| compound | space group | method | remark | result |
|---|---|---|---|---|
| Al2S3 | Pbcn | DFT (PBEsol) | - | frequency of the lowest Γ-point optical mode (negative values denote imaginary frequencies) 118.8 cm^-1 |
| La2B2O4SeS | Cm, no. 8 | r2SCAN+D3(BJ) | doubtful: it includes the strain energy of another functional's geometry | enthalpy of formation -2.77 eV per atom |